{"compound": "Zn3SSeTe", "space_group": "Imm2", "method": "PET-MAD-S 1.6 (machine-learned potential)", "V/N [A^3/atom]": 23.5}
{"compound": "LaCoNb2O7Br", "space_group": "P4/mmm", "system": "+1.5% biaxial strain in the (001) plane, other dimensions held", "method": "r²SCAN", "average nearest-neighbor distance [Å]": 2.068, "d_min(Br–first shell) [Å]": 2.790, "longest Br–neighbour distance in the first coordination sphere [Å]": 2.790}